1. Li2PbGeSe2S2 in Fmm2: r²SCAN (remark: doubtful) hole effective mass mh* harmonically averaged over directions 0.667 mₑ
2. rhombohedral Cs2MgC2O6 in #166: PBEsol (remark: doubtful: it relaxed to a cell whose proportions differ from the given one's by over 8%) hole effective mass mh* harmonically averaged over directions 1.856 mₑ, modulus of rigidity (Hill average) 16.33 GPa, isotropic Young's modulus in the Voigt–Reuss–Hill (VRH) scheme 40.61 GPa, c11 105.0 GPa, c12 43.00 GPa
3. rhombohedral MgHg3ZnS5 in #160: PBEsol hole effective mass mh* harmonically averaged over directions 0.160 mₑ
4. rhombohedral HgZn3Se3Te in #160: r2SCAN+rVV10 hole effective mass mh* harmonically averaged over directions 0.193 mₑ